DFT results

Calculations on a surface Ni atom (bonded to 6 Al and 3 Ni, and to S of the adsorbate; 0.1 Å below the adsorbate-free surface's top heavy atom) beside intact adsorbed thiophene on pristine NiAl (110) facet (areal coverage of 1.08 per square nanometer) with r²SCAN+rVV10 yield a shortest bond length Ni-Al of 2.37 Å, a longest bond length Ni-Al of 2.65 Å, a shortest bond length Ni-Ni of 2.75 Å, a longest bond length Ni-Ni of 2.78 Å and a bond length Ni-S (to the adsorbate) of 2.20 Å.